{"formula": "Cr1 F1 O1", "sg": "P-3", "xc": "r2SCAN+U+rVV10", "volume [Å³ per atom]": 10.7}
{"formula": "Ba6 O26 Sr21", "sg": "I4mm", "xc": "r²SCAN", "bulk modulus [GPa]": 82}
{"formula": "Be2 S3 Zn1", "sg": "P6_1", "xc": "r²SCAN", "energy of formation [eV per atom]": -1.12}
{"formula": "Ge1 Mg1 Sr2 Te1", "sg": "P6_3/mmc", "case": "neutral Te vacancy (V_{Te})", "xc": "r2SCAN+rVV10", "change of the net moment by a vacancy [μB]": 0.00}
{"formula": "Bi1 Li1 O6 Te1", "sg": "P4_2nm", "xc": "HSE06", "theoretical least direct gap [eV]": 1.70}
{"formula": "ZrZnGe", "sg": "Pnma", "case": "(210) surface", "xc": "r²SCAN", "work function [eV]": 4.23}
{"formula": "Ni4CoTe8", "sg": "P-3m1", "xc": "r²SCAN", "remark": "the magnetic order is undecided", "net moment [μB per atom]": 0.00}
{"formula": "Nb1 O6 Ti1 Y1", "sg": "P2_1/c", "xc": "r²SCAN", "bulk modulus [GPa]": 165}
{"formula": "Al1 Bi1 Ca1 O6 Ti1", "sg": "R3", "xc": "r²SCAN", "density [g/cm³]": 6.19, "energy above competing phases [meV/atom]": 34, "cohesive energy [eV/atom]": 5.82}
{"formula": "Sb1 Sr2", "sg": "I4/mmm", "xc": "r2SCAN+rVV10", "energy of formation [eV per atom]": -1.06}
{"formula": "In2 S2 Se1", "sg": "Cm", "xc": "r²SCAN", "density [g/cm³]": 4.87, "energy above competing phases [meV/atom]": 34, "cohesive energy [eV/atom]": 3.35}
{"formula": "Ca1 O8 S2 Sr1", "sg": "Amm2", "xc": "r2SCAN+rVV10", "shear modulus [GPa]": 27, "Young's modulus [GPa]": 72}